Simulation summary

defect complex V_O + 2 F near the heterointerface of an amorphous SiO2 film on amorphous InGaZnO4, 2.2 Å into the a-InGaZnO4 from interface 2
functional: HISS
remark: one site in one model; the defect moves or rebonds away from this site; an unsure charge correction; a lower structure may be missing; not checked against measurements
Eb relative to 2 free F atoms (positive if bound), EF at the VBM of a-InGaZnO4: 2.68 eV
binding energy of 2 F relative to free atoms (positive = bound), with the Fermi level at midgap of amorphous InGaZnO4: 6.23 eV

defect complex V_O + 2 F near the heterointerface of an amorphous HfO2 film on amorphous InGaZn4O7, 6.7 Å into the a-InGaZn4O7 from interface 1
functional: DFT-r2SCAN
remark: one site in one model; a nearby site is lower; a lower state of another sort isn't counted; not checked against measurements
total energy gain from adding 2 free F atoms, charge state 0 throughout: 9.56 eV

defect complex V_O + 2 F near the heterointerface of an amorphous Al2O3 film on amorphous InGaZnO4, 5.1 Å into the a-Al2O3 from interface 1
functional: HISS
remark: one site in one model; not checked against measurements
total energy gain from adding 2 free F atoms, charge state 0 throughout: 12.33 eV